Simulation summary

When rhombohedral Gd₂O₃ in R3̄c (temperature: 300) is calculated with r2SCAN meta-GGA (remark: without scattering by spins), the lattice thermal conductivity in its best direction at 300 K by the Boltzmann equation in r2SCAN is 10.87 W/(m K), the mean lattice thermal conductivity with one isotope of each element at 300 K by the Boltzmann equation in r2SCAN is 10.37 W/(m K), the lattice thermal conductivity along a at 300 K by the Boltzmann equation in r2SCAN is 10.87 W/(m K), the lattice thermal conductivity along b at 300 K by the Boltzmann equation in r2SCAN is 10.87 W/(m K) and the lattice thermal conductivity along c at 300 K by the Boltzmann equation in r2SCAN is 9.14 W/(m K). As measured, Gd2O3 (Ia-3) has a thermal conductivity of 0.1 W/(cm K).
When monoclinic ScLu₃Si₄O₁₄ in P2 (temperature: 300) is calculated with r2SCAN meta-GGA, the lattice thermal conductivity in its best direction at 300 K by the Boltzmann equation in r2SCAN is 7.45 W/(m K), the mean lattice thermal conductivity with one isotope of each element at 300 K by the Boltzmann equation in r2SCAN is 6.48 W/(m K), the share of the heat-carrying phonons' scattering that is by four-phonon collisions at 300 K by the Boltzmann equation in r2SCAN is 9.2 %, the free path beyond which half of the heat is carried at 300 K by the Boltzmann equation in r2SCAN is 80.6 nm, the lattice thermal conductivity along a at 300 K by the Boltzmann equation in r2SCAN is 7.13 W/(m K) and the lattice thermal conductivity along b at 300 K by the Boltzmann equation in r2SCAN is 4.86 W/(m K).
When tetragonal Al₂ZnSiN₄ in I4̄2m (temperature: 300) is calculated with r2SCAN meta-GGA, the lattice thermal conductivity in its best direction at 300 K by the Boltzmann equation in r2SCAN is 72.23 W/(m K), the mean lattice thermal conductivity with one isotope of each element at 300 K by the Boltzmann equation in r2SCAN is 74.15 W/(m K), the share of the heat-carrying phonons' scattering that is by four-phonon collisions at 300 K by the Boltzmann equation in r2SCAN is 2.4 %, the free path beyond which half of the heat is carried at 300 K by the Boltzmann equation in r2SCAN is 346.9 nm, the lattice thermal conductivity along a at 300 K by the Boltzmann equation in r2SCAN is 69.58 W/(m K) and the lattice thermal conductivity along b at 300 K by the Boltzmann equation in r2SCAN is 69.58 W/(m K).
We ran r2SCAN meta-GGA on rhombohedral Sn₆TlZn₇K₃Sb₁₀ in R3c (temperature: 300) and found that its lattice thermal conductivity in its best direction at 300 K by the Boltzmann equation in r2SCAN is 0.31 W/(m K), its mean lattice thermal conductivity with one isotope of each element at 300 K by the Boltzmann equation in r2SCAN is 0.31 W/(m K), its share of the heat-carrying phonons' scattering that is by four-phonon collisions at 300 K by the Boltzmann equation in r2SCAN is 26.0 %, its free path beyond which half of the heat is carried at 300 K by the Boltzmann equation in r2SCAN is 3.9 nm, its lattice thermal conductivity along a at 300 K by the Boltzmann equation in r2SCAN is 0.30 W/(m K) and its lattice thermal conductivity along b at 300 K by the Boltzmann equation in r2SCAN is 0.30 W/(m K).
When Cs2NaAs3O9 in P213 (temperature: 300) is calculated with r2SCAN meta-GGA, the lattice thermal conductivity in its best direction at 300 K by the Boltzmann equation in r2SCAN is 0.38 W/(m K), the mean lattice thermal conductivity with one isotope of each element at 300 K by the Boltzmann equation in r2SCAN is 0.38 W/(m K), the share of the heat-carrying phonons' scattering that is by four-phonon collisions at 300 K by the Boltzmann equation in r2SCAN is 12.0 %, the free path beyond which half of the heat is carried at 300 K by the Boltzmann equation in r2SCAN is 16.8 nm, the lattice thermal conductivity along a at 300 K by the Boltzmann equation in r2SCAN is 0.38 W/(m K) and the lattice thermal conductivity along b at 300 K by the Boltzmann equation in r2SCAN is 0.38 W/(m K).
We ran r2SCAN meta-GGA on sillimanite (Al₂SiO₅) (temperature: 300) and found that its lattice thermal conductivity in its best direction at 300 K by the Boltzmann equation in r2SCAN is 28.93 W/(m K), its mean lattice thermal conductivity with one isotope of each element at 300 K by the Boltzmann equation in r2SCAN is 19.02 W/(m K), its share of the heat-carrying phonons' scattering that is by four-phonon collisions at 300 K by the Boltzmann equation in r2SCAN is 7.9 %, its free path beyond which half of the heat is carried at 300 K by the Boltzmann equation in r2SCAN is 55.8 nm, its lattice thermal conductivity along a at 300 K by the Boltzmann equation in r2SCAN is 13.27 W/(m K) and its lattice thermal conductivity along b at 300 K by the Boltzmann equation in r2SCAN is 14.16 W/(m K). Experiment gives it a thermal conductivity of 9.11 W/(m K) (sillimanite, 298 K).
We ran r2SCAN meta-GGA on tetragonal perovskite TaRbO₃ in P4mm (temperature: 300) and found that its lattice thermal conductivity in its best direction at 300 K by the Boltzmann equation in r2SCAN is 9.09 W/(m K), its mean lattice thermal conductivity with one isotope of each element at 300 K by the Boltzmann equation in r2SCAN is 7.47 W/(m K), its share of the heat-carrying phonons' scattering that is by four-phonon collisions at 300 K by the Boltzmann equation in r2SCAN is 18.3 %, its free path beyond which half of the heat is carried at 300 K by the Boltzmann equation in r2SCAN is 6.3 nm, its lattice thermal conductivity along a at 300 K by the Boltzmann equation in r2SCAN is 9.09 W/(m K) and its lattice thermal conductivity along b at 300 K by the Boltzmann equation in r2SCAN is 9.09 W/(m K).
We ran r2SCAN meta-GGA on B1 AlN (temperature: 300, grain: 20) and found that its lattice thermal conductivity in its best direction at 300 K by the Boltzmann equation in r2SCAN is 75.32 W/(m K), its mean lattice thermal conductivity with one isotope of each element at 300 K by the Boltzmann equation in r2SCAN is 75.37 W/(m K), its share of the heat-carrying phonons' scattering that is by four-phonon collisions at 300 K by the Boltzmann equation in r2SCAN is 5.6 %, its free path beyond which half of the heat is carried at 300 K by the Boltzmann equation in r2SCAN is 66.1 nm, its lattice thermal conductivity along a at 300 K by the Boltzmann equation in r2SCAN is 75.32 W/(m K) and its lattice thermal conductivity along b at 300 K by the Boltzmann equation in r2SCAN is 75.32 W/(m K). Experiment gives AlN (wurtzite, P63mc) a thermal conductivity of 2.5 W/(cm K) (single crystal, 300 K).